{"compound": "Si–H bond cleavage in Si(OH)₂F-H by OH⁻ in aqueous solution", "system": "extra explicit waters: 3, etchant: 1 M, mechanism: associative", "method": "ωB97M-V/SMD//B3LYP-D4", "remark": "this method missed its lab check", "electronic energy of the product complex relative to the separated reactants [kJ/mol]": -148.9}
{"compound": "aqueous cleavage of the Sn-O bond of Sn(OH)3-OGa(OH)2(H2O) (a cluster model of an oxide of In, Ga, Zn or Sn, such as IGZO or ITO) by oxalic acid", "system": "3 additional explicit H₂O, etchant at 1 mol L⁻¹, path starting with binding of the new group at the metal center", "method": "ωB97M-V/SMD//B3LYP-D4", "remark": "this method missed its lab check; includes the metal's uptake of water; the metal may hold too few waters; forms with a further bridge, which can be much lower, were left out", "electronic energy of the product complex relative to the separated reactants [kJ/mol]": -168.4}
{"compound": "aqueous cleavage of the Sn-O bond of Sn(OH)3-OIn(OH)2(H2O) (a cluster model of an oxide of In, Ga, Zn or Sn, such as IGZO or ITO) by H2O2 (keeping its O-O bond)", "system": "3 additional explicit H₂O, etchant at 1 mol L⁻¹, path starting with binding of the new group at the metal center", "method": "ωB97M-V/SMD//B3LYP-D4", "remark": "this method missed its lab check; includes the metal's uptake of water; the metal may hold too few waters; forms with a further bridge, which can be much lower, were left out", "electronic energy of the product complex relative to the separated reactants [kJ/mol]": -127.8}
{"compound": "reaction SiF₃-Si(SiH₃)₃ + H2O (Si-Si cleavage, aqueous, Si cluster model)", "system": "associative pathway in pure water, 3 extra explicit H2O", "method": "ωB97M-V/SMD//B3LYP-D4", "remark": "this method missed its lab check", "electronic energy of the product complex relative to the separated reactants [kJ/mol]": -129.6}
{"compound": "reaction SiH₂(OH)-SiH₂OH + H2O (Si-Si cleavage, aqueous, Si cluster model)", "system": "associative pathway in pure water, 3 extra explicit H2O", "method": "ωB97M-V/SMD//B3LYP-D4", "remark": "this method missed its lab check", "electronic energy of the product complex relative to the separated reactants [kJ/mol]": -152.3}
{"compound": "F⁻-induced Si–Si bond scission in the silicon model cluster Si(OH)₃–SiH₃ in water", "system": "extra explicit waters: 3, etchant: 1 M, mechanism: associative", "method": "ωB97M-V/SMD//B3LYP-D4", "remark": "this method missed its lab check", "electronic energy of the product complex relative to the separated reactants [kJ/mol]": -148.4}
{"compound": "HF-mediated Si–N bond cleavage in the Si(NHSiH₃)₂F-NHSiH₃ cluster model of SiN_x in water", "system": "extra explicit waters: 3, etchant: 1 M, mechanism: associative", "method": "ωB97M-V/SMD//B3LYP-D4", "remark": "this method missed its lab check", "electronic energy of the product complex relative to the separated reactants [kJ/mol]": -103.2}
{"compound": "the aqueous cleavage of the Ge-Ge bond of Ge(OH)3-GeH3 (a cluster model of germanium) by HF2⁻", "system": "3 further explicit waters, etchant at 1 mol/L, associative path", "method": "ωB97M-V/SMD//B3LYP-D4", "remark": "this method missed its lab check", "electronic energy of the product complex relative to the separated reactants [kJ/mol]": -79.4}
{"compound": "aqueous cleavage of the Si-Sb bond of SiH2(OH)-SbH2 (a cluster model of antimony-doped silicon) by OH⁻", "system": "extra explicit waters: 3, etchant: 1 M, mechanism: associative", "method": "ωB97M-V/SMD//B3LYP-D4", "remark": "this method missed its lab check", "electronic energy of the product complex relative to the separated reactants [kJ/mol]": -137.8}
{"compound": "reaction of H₂SO₄ with Si(OH)₂F–OSiH₃ (model compound for SiO₂) that cleaves the Si–O linkage in aqueous solution", "system": "3 additional explicit water molecules, 1 M preassociated etchant, associative pathway", "method": "ωB97M-V/SMD//B3LYP-D4", "remark": "this method missed its lab check", "electronic energy of the product complex relative to the separated reactants [kJ/mol]": -23.5}
{"compound": "reaction of H₃PO₄ with InCl₂(H₂O)–AsH₂ (model compound for InAs) that cleaves the In–As linkage in aqueous solution", "system": "3 additional explicit H₂O, etchant at 1 mol L⁻¹, path starting with binding of the new group at the metal center", "method": "ωB97M-V/SMD//B3LYP-D4", "remark": "this method missed its lab check; includes the metal's uptake of water; the metal may hold too few waters", "electronic energy of the product complex relative to the separated reactants [kJ/mol]": -44.1}
{"compound": "F⁻-promoted Si–O bond hydrolysis of the SiO₂ cluster model Si(OH)₂F-OSi(OH)₃ in water", "system": "extra explicit waters: 3, etchant: 1 M, mechanism: associative", "method": "ωB97M-V/SMD//B3LYP-D4", "remark": "this method missed its lab check", "electronic energy of the product complex relative to the separated reactants [kJ/mol]": -83.5}